DFT results

tetragonal HfTa3W4 (P4/mmm) was studied in DFT-r2SCAN, where its energy of formation equals -0.01 eV/atom.